Simulation summary

crystal & space group & functional & volume per atom [Å^3/atom] \\
\hline
Na$_2$Li$_2$OSe & R-3m & PBEsol & 17.4 \\